r2SCAN meta-GGA gives Nb2NiOs5 (#38) a volume of 15 Å³ per atom. HSE06 hybrid DFT predicts that RbAg5Se3 (#125) has a theoretical band gap of 0.0 eV. r2SCAN meta-GGA gives TiIrSn (#12) a magnetic moment of 0.0 μB per atom. r2SCAN meta-GGA predicts that Na3Ni2CoO6 (C2/m) has a density of 4.93 g/cm³, an energy above competing phases of 9 meV/atom, a cohesive energy of 4.31 eV/atom and a states at Fermi level of 0.04 per eV per atom. r2SCAN meta-GGA gives TiNbHg8 (#221) a theoretical band gap of 0.0 eV. DFT (PBE) gives SrBi2Te4 (#166) a theoretical band gap of 0.8 eV. r2SCAN meta-GGA gives cobalt phosphosulfide (#29) a formation energy of -0.6 eV per atom. r2SCAN meta-GGA predicts that SrPd3P (#129) has an energy given off on taking up solid S of 2.73 eV per atom. r2SCAN meta-GGA predicts that spinel Cu2GeO4 (#141) has a magnetic moment of 0.0 μB per atom. r2SCAN meta-GGA predicts that HfNiBe (Pnma) has a lowest plasma frequency of any direction of 2.96 eV, a highest plasma frequency of any direction of 3.50 eV, a root-mean-square Fermi velocity of 3.12 10⁵ m/s, a resistivity times mean free path of 15.4 10⁻¹⁶ Ω m², a resistivity times mean free path, along the best axis of 13.6 10⁻¹⁶ Ω m² and a resistivity times mean free path, along the worst axis of 17.0 10⁻¹⁶ Ω m². r2SCAN meta-GGA predicts that ordered Cs0.5Na2.5As (#156) has a volume of 31 Å³ per atom. r2SCAN meta-GGA gives HfNi (#62) a density of 12.28 g/cm³, an energy above competing phases of 15 meV/atom, a cohesive energy of 5.99 eV/atom and a states at Fermi level of 0.60 per eV per atom. HSE06 hybrid DFT predicts that LaMgBeH7 (#1) has a theoretical least direct gap of 4.38 eV. r2SCAN meta-GGA gives Sc2CF2 (P-3m1) a volume of 13 Å³ per atom. optB86b-vdW predicts that CaHfPt2Sb2 (#115) has a formation energy of -1.0 eV per atom. r2SCAN meta-GGA predicts that Li3Ti2VO6 (#12) has a density of 4.06 g/cm³, an energy above competing phases of 13 meV/atom, a cohesive energy of 5.76 eV/atom and a states at Fermi level of 0.20 per eV per atom.